First-principles data

HSEsol run on monoclinic Ba2ThCu2Se5 [C2/m] finished: calculated energy band gap = 1.51 eV
HSE06+D3(BJ) run on monoclinic V2Te3 [C2/m], two-dimensional structure, 1L finished: calculated energy band gap = 0.00 eV
HISS+SOC run on rhombohedral BiInO3 [R3c] finished: calculated energy band gap = 4.59 eV
HSE run on rhombohedral HgSbAs [R3m], (11-20) surface, 5.8-Å-thick slab (remark: doubtful) finished: calculated energy band gap = 0.41 eV
HSE run on tetragonal Mg2Pd3Zn [P4/mmm], (110) surface, 6.3-Å-thick slab finished: calculated energy band gap = 0.00 eV
HSE12+SOC run on monoclinic YScPt2Ag2 [Pm] finished: calculated energy band gap = 0.00 eV
HSE run on tetragonal MgSc2Ni [P4/mmm], (110) surface, 9.0-Å-thick slab finished: calculated energy band gap = 0.00 eV
r²SCAN run on rhombohedral RuCuZn2 [R-3m], (11-20) surface, 13.4-Å-thick slab finished: calculated energy band gap = 0.00 eV
HSE run on tetragonal MgLa2Co2 [P4/mbm] finished: calculated energy band gap = 0.00 eV
HSE run on tetragonal ScTa4Fe5 [P4/mmm], (110) surface, 8.6-Å-thick slab finished: calculated energy band gap = 0.00 eV
TASK run on orthorhombic CaMg2Bi2 [Fmmm] finished: calculated energy band gap = 0.74 eV
EV93 run on tetragonal TaNbNi2Si4 [P4mm] finished: calculated energy band gap = 0.00 eV